Cs-Hf-Bi compound CsHf<sub>11</sub>Bi<sub>3</sub> (P-3m1) by DFT-r2SCAN → cell volume per atom 27 A^3/atom
Ru-Nb-In compound Ru<sub>2</sub>NbIn (Fm-3m) by DFT-r2SCAN → cell volume per atom 16 A^3/atom
zinc tantalum oxide Zn<sub>4</sub>Ta<sub>2</sub>O<sub>9</sub> (P-3c1) by DFT-r2SCAN → cell volume per atom 11 A^3/atom
NaZr<sub>7</sub>Si<sub>7</sub>Te<sub>7</sub> (Fmmm) by DFT-r2SCAN → cell volume per atom 25 A^3/atom